## Mg2ScNbO6 in P4/mmm
PBE results
conduction-band effective mass: 0.30 m_0